When Be-substituted wurtzite AlN, 6.25% on cation sites, with 2.08% of N sites vacant to compensate (relaxed lattice parameters and positions (zero stress), one Al45Be3N47 SQS, no configurational averaging) is calculated with LDA, the static permittivity perpendicular to c (at fixed strain) is 8.25 and the static permittivity along c (at fixed strain) is 9.76.

We ran r2SCAN on wz-GaN with a cation-site Gd concentration of 8.33% ((0001) film, equibiaxial strain -3%, one SQS realization, cell contents Ga44Gd4N48) (remark: not checked against measurements) and found that its static permittivity perpendicular to c (at fixed strain) is 9.66 and its static permittivity along c (at fixed strain) is 11.16.

When B4 Al0.75Sc0.25N with 2.08% cation deficiency and 2.08% nitrogen deficiency in the form of charge-compensating vacancies (relaxed lattice parameters and positions (zero stress), one Al35Sc12N47 SQS, no configurational averaging) is calculated with r2SCAN, the static permittivity perpendicular to c (at fixed strain) is 9.17 and the static permittivity along c (at fixed strain) is 13.12.

We ran PBEsol on Ca-Si co-doped wurtzite AlN with 12.5% Ca and 12.5% Si on the cation sites (relaxed lattice parameters and positions (zero stress), one Al36Ca6Si6N48 SQS, no configurational averaging) and found that its static permittivity perpendicular to c (at fixed strain) is 9.39 and its static permittivity along c (at fixed strain) is 10.60.

When wurtzite AlN with Mg on 6.25% of the cation sites and compensating vacancies on 2.08% of the N sites (stress-free, one quasi-random Al45Mg3N47 cell) is calculated with HSE06, the static permittivity perpendicular to c (at fixed strain) is 7.83 and the static permittivity along c (at fixed strain) is 9.24.

We ran LDA on wz-Al0.75Sc0.25N with a cation-site Ga concentration of 16.7% ((0001) film, equibiaxial strain -2%, one SQS realization, cell contents Al28Sc12Ga8N48) (remark: not checked against measurements) and found that its static permittivity perpendicular to c (at fixed strain) is 9.47 and its static permittivity along c (at fixed strain) is 11.44.

We ran HSE06 on wz-Al0.67Sc0.33N with a cation-site La concentration of 4.17% (relaxed lattice parameters and positions (zero stress), one Al30Sc16La2N48 SQS, no configurational averaging) and found that its static permittivity perpendicular to c (at fixed strain) is 10.05 and its static permittivity along c (at fixed strain) is 14.13.

We ran LDA on wz-Al0.83Sc0.17N with a cation-site Lu concentration of 16.7% (relaxed lattice parameters and positions (zero stress), one Al32Sc8Lu8N48 SQS, no configurational averaging) and found that its static permittivity perpendicular to c (at fixed strain) is 9.79 and its static permittivity along c (at fixed strain) is 13.00.

When anion-substituted WZ Zn0.67Mg0.33O ([Se] = 2.08% of anions) (relaxed lattice parameters and positions (zero stress), one Zn32Mg16O47Se SQS, no configurational averaging) is calculated with r²SCAN+rVV10 (remark: not checked against measurements), the static permittivity perpendicular to c (at fixed strain) is 7.43 and the static permittivity along c (at fixed strain) is 8.49.

When wurtzite Al0.75Sc0.25N with In on 8.33% of the cation sites (stress-free, one quasi-random Al32Sc12In4N48 cell) is calculated with r2SCAN, the static permittivity perpendicular to c (at fixed strain) is 9.39 and the static permittivity along c (at fixed strain) is 12.12.

When wurtzite GaN with Sc on 33.3% of the cation sites ((0001) film at 0% biaxial strain, one quasi-random Ga32Sc16N48 cell) is calculated with r²SCAN+rVV10 (remark: not checked against measurements), the static permittivity perpendicular to c (at fixed strain) is 10.64 and the static permittivity along c (at fixed strain) is 13.15.

We ran LDA on Be-Ti co-doped wurtzite GaN with 12.5% Be and 12.5% Ti on the cation sites (relaxed lattice parameters and positions (zero stress), one Ga36Be6Ti6N48 SQS, no configurational averaging) (remark: not checked against measurements) and found that its static permittivity perpendicular to c (at fixed strain) is 11.19 and its static permittivity along c (at fixed strain) is 13.60.